[HISS + transition-state theory with r2SCAN prefactors] V_O in a-In-Zn-O (In:Zn = 1:3), model 5 (153 atoms/cell) (remark: a learned potential made the glass; not checked against measurements): Ea(D) of the defect (q = +2, 100–400 °C) = 1.79 eV, log10 of the Arrhenius prefactor of the diffusivity in cm²/s for charge +2 between 100 and 400 °C = 1.8
[HSE06 (relaxed in HSE06) + transition-state theory with r2SCAN prefactors] interstitial H in amorphous InGaZnO4 (cooled at 270 K/ps), mean over samples (remark: a learned potential made the glass; the activation energy is too high, to judge by measurements): Ea(D) of the defect (q = +1, 100–400 °C) = 1.32 eV
[DD-PBE0 + transition-state theory with r2SCAN prefactors] H interstitial in an amorphous In-Zn mixed oxide (In:Zn = 5:1 by moles of metal), model 2 (174 atoms/cell) (remark: a learned potential made the glass; the activation energy is too high, to judge by measurements): Ea(D) of the defect (q = +1, 100–400 °C) = 1.05 eV, log10 of the Arrhenius prefactor of the diffusivity in cm²/s for charge +1 between 100 and 400 °C = -1.4
[HSE06 + transition-state theory with r2SCAN prefactors] missing oxygen atom in amorphous In-Ga-Zn oxide with In, Ga and Zn in the atomic ratio 2:1:2, model 3 (161 atoms/cell) (remark: a learned potential made the glass; not checked against measurements): Ea(D) of the defect (q = +2, 100–400 °C) = 1.34 eV, log10 of the Arrhenius prefactor of the diffusivity in cm²/s for charge +2 between 100 and 400 °C = -1.9